r2SCAN meta-GGA gives orthorhombic Ga2NiRh3 (space group Cmmm, no. 65) a D(E) averaged from about 0.2 eV below to about 0.2 eV above EF of 0.419 states/eV per atom, an electron spin polarization in an energy window around EF of -50.82 % and a largest single-site spin moment (m_max) of 1.067 Bohr magnetons.
DFT-LDA predicts that trigonal Co5Pd (space group P-3m1, no. 164) (external pressure of 15 GPa) has a D(E) averaged from about 0.2 eV below to about 0.2 eV above EF of 1.115 states/eV per atom, an electron spin polarization in an energy window around EF of -65.26 % and a largest single-site spin moment (m_max) of 1.648 Bohr magnetons.
r2SCAN-L gives cubic AlAu2 (space group Fm-3m, no. 225) a D(E) averaged from about 0.2 eV below to about 0.2 eV above EF of 0.342 states/eV per atom and a mean Fermi velocity ⟨vF⟩ of 12.81 10⁵ m/s.
optB88-vdW predicts that TiTa2W3 (space group Cmm2) has a D(E) averaged from about 0.2 eV below to about 0.2 eV above EF of 1.013 states/eV per atom.
r2SCAN+SOC gives hexagonal B4ScTa (space group P6/mmm, no. 191) a D(E) averaged from about 0.2 eV below to about 0.2 eV above EF of 0.145 states/eV per atom.
DFT-LDA gives orthorhombic CSi (space group Imm2, no. 44) (remark: doubtful) a D(E) averaged from about 0.2 eV below to about 0.2 eV above EF of 0.046 states/eV per atom.
r2SCAN meta-GGA predicts that orthorhombic CN2NbTi2 (space group Imm2, no. 44) has a D(E) averaged from about 0.2 eV below to about 0.2 eV above EF of 0.356 states/eV per atom, a polarization-averaged intraband plasma energy of 6.569 eV and a mean ρ0 × λ over crystal directions of 8.087 10⁻¹⁶ Ω m².
DFT (PBEsol) predicts that hexagonal CdSnZn (space group P63mc, no. 186) (using the MgZnSn cell parameters) has a D(E) averaged from about 0.2 eV below to about 0.2 eV above EF of 0.339 states/eV per atom, a polarization-averaged intraband plasma energy of 7.075 eV, a ħω_p,ab of 7.462 eV, a free-carrier plasma energy in the c direction of 6.230 eV, a mean ρ0 × λ over crystal directions of 10.51 10⁻¹⁶ Ω m² and a resistivity–mean free path product in the basal plane of 9.415 10⁻¹⁶ Ω m².